Formula  Space group  System  experiment  Method  Remark  Result
SrPdCd4  P-6m2  keeping the SrPdAg4 lattice  -  GGA-PBEsol  -  density of states N(E) averaged over approximately E_F ± 0.2 eV 0.521 states/eV per atom; Drude plasma energy ħω_p averaged over directions 6.191 eV; in-plane Drude plasma frequency 5.757 eV; unscreened plasma frequency along c 6.977 eV; ρ_0λ averaged over transport directions 10.99 10⁻¹⁶ Ω m²; resistivity–mean free path product in the basal plane 12.62 10⁻¹⁶ Ω m²
MnAg3S4  I-42m  -  -  HSE  -  net spin moment 0.25 μB/atom
ordered Mg0.5Zn0.5Te  R3m  -  -  GGA-PBEsol  -  formation enthalpy -0.58 eV atom⁻¹
Mn2C  I4/mcm  -  -  HSE03  doubtful: it relaxed to a cell whose proportions differ from the given one's by over 8%  theoretical energy gap 0.00 eV
In2AlP2As  I-4m2  ε_biax = +0.8% in the (001) plane  -  GFN1-xTB (tight binding)  -  energy difference ΔE with respect to the unstrained lattice 0.670 meV atom⁻¹; ⟨σ_∥⟩ (tension positive) 0.540 GPa
W3Si4  I4/mmm  shear strain of +3.38% between the [110] and [001] directions  -  GGA-PBEsol  without LO-TO splitting  top zone-centre optical mode 441 cm-1
Ti2V3Pd  R-3m  -  -  HSE  -  theoretical energy gap 0.00 eV
BaSiO3  R-3m  -1.5% uniaxial strain along [1-100]  -  GGA-PBEsol  -  theoretical energy gap 3.77 eV
KNa2AuSe2  Pnnm  -  -  HSE  -  theoretical E_g^dir 3.501 eV; G_H 9.81 GPa; polycrystalline Young's modulus (Hill) 25.37 GPa; Hill-averaged Poisson ratio 0.293; longitudinal sound speed in the polycrystalline material 2.757 km/s; transverse acoustic velocity v_T in polycrystalline form 1.490 km/s
In3Se  R-3m  -  -  PBEsol+D3(BJ)  -  density of states N(E) averaged over approximately E_F ± 0.2 eV 0.379 states/eV per atom; average band velocity magnitude at E_F 9.118 10⁵ m/s
W2Al  I4/mmm  -  -  HSE  -  lowest Γ-point phonon frequency excluding acoustic modes (imaginary reported as negative) 133.5 cm-1
BeSe  P4/nmm  +1% axial strain along [100] at fixed cross-section  unstrained BeSe (zincblende, F-43m): smallest direct gap = 5.5 eV (direct gap at zone centre)  PBEsol+D3  -  theoretical E_g^dir 4.009 eV